crystal, space group, method, spectral width of the hyperbolic regime [eV], avg. Im ε_inter for λ from 800 to 2500 nm
orthorhombic Ba₃AgAu₃, "Imm2, #44", DFT-r2SCAN, 0.00, 21
CaCu2GaAl, Imm2, DFT-r2SCAN, 0.00, 23